At the DFT-LDA level, CdZn₄Se₄Te in Imm2 shows a mean electron effective mass of 0.06 m_e. At the DFT-LDA level, InPbClI₂ in Cmcm shows a mean electron effective mass of 0.40 m_e. According to DFT (PBEsol), Al₆P₅Sb in C2 has a mean electron effective mass of 0.29 m_e. According to r2SCAN meta-GGA, AgCd2BSe4 in I-4 has a mean electron effective mass of 0.11 m_e. At the optB88-vdW level, Ba2Sr2PBr5 in Immm shows a mean electron effective mass of 0.46 m_e. According to r²SCAN+D3(BJ)-ATM, Ra₂AsI in R-3m has a mean electron effective mass of 0.46 m_e. According to r2SCAN meta-GGA, Cs₄Au₄I₇Br₅ in Cmm2 has a mean electron effective mass of 0.12 m_e. According to r2SCAN meta-GGA, FrK₂Au₃Bi₂ in R-3m has a mean electron effective mass of 0.23 m_e. At the r²SCAN+rVV10 level, a free-standing 2D crystal of Sn₄PtS₃Se₇ in Cm (1L) (remark: doubtful) shows a mean electron effective mass of 0.44 m_e. At the DFT (PBEsol) level, La₂Ni₂O₅ in P4₂/m shows a mean electron effective mass of 1.69 m_e. According to rVV10, a sheet of TiGeTe4 in Cmc21 (2 layers) has a mean electron effective mass of 0.42 m_e. At the r²SCAN+D3(BJ) level, a free-standing 2D crystal of Bi₂Sb₄Se₃Te₆ in Cm (1L) shows a mean electron effective mass of 0.11 m_e. At the DFT (PBEsol) level, Ba₂SH₂ in P-3m1 shows a mean electron effective mass of 0.68 m_e. According to HISS, Li₃Hg₂In₃Se₆S₂ in P1 has a mean electron effective mass of 0.20 m_e. According to r2SCAN meta-GGA, CrSbSe in P213 (remark: doubtful) has a mean electron effective mass of 1.75 m_e. At the HSE06 hybrid DFT level, Sr₂BiSbO₆ in R3 shows a mean electron effective mass of 0.86 m_e. According to vdW-DF-cx, FeWO₄Cl in P4/nmm (remark: not the ground state; doubtful) has a mean electron effective mass of 1.53 m_e. According to MGGAC, RuSeTe in P21/c has a mean electron effective mass of 0.58 m_e. At the mBJ level, Lu₄Te₃O₄ in C2/m (remark: doubtful) shows a mean electron effective mass of 0.06 m_e. According to DFT (PBEsol), LaScO₃ in P-6m2 has a mean electron effective mass of 0.50 m_e. At the MS-PBEl level, a free-standing 2D crystal of Te₂As₂S in R-3m (1L) shows a mean electron effective mass of 0.09 m_e. According to EV93, BaSbSe2F in P21/c (remark: doubtful: differences from other cells or methods may come from unequal k-meshes, smearings or other settings) has a mean electron effective mass of 0.44 m_e. Experimentally, GaAs (phase not stated) has an electron mass of 0.067 m_e (isotropic). According to DFT (PBEsol), GaAs in P4₂/mnm has a mean electron effective mass of 0.03 m_e. According to GLLB-SC, a free-standing 2D crystal of Hf₂S₃Se in Pm (1L) has a mean electron effective mass of 0.44 m_e. At the DFT (PBEsol) level, Pb4Hg4Se7S in P3m1 shows a mean electron effective mass of 0.12 m_e. According to DFT-LDA, In2Al5GaTe3SeS4 in Cm (remark: doubtful) has a mean electron effective mass of 0.25 m_e. At the SG4 level, BaZrSn₂O₇ in C2 shows a mean electron effective mass of 0.44 m_e. According to r²SCAN+rVV10, a sheet of PbMn2Br6 in C2/m (2 layers) has a mean electron effective mass of 1.42 m_e. At the HSE06+D3 level, a sheet of MoSSe in R3m (4 layers) (remark: doubtful) shows a mean electron effective mass of 0.64 m_e. At the mBEEF level, Pd2Ge2S4TeSe in Cm shows a mean electron effective mass of 0.42 m_e. At the r2SCAN meta-GGA level, BaGe₇As₃P₉ in P1 (remark: doubtful) shows a mean electron effective mass of 0.59 m_e. According to DFT (PBEsol), Mg2Cd4S4TeSe in Cm has a mean electron effective mass of 0.12 m_e.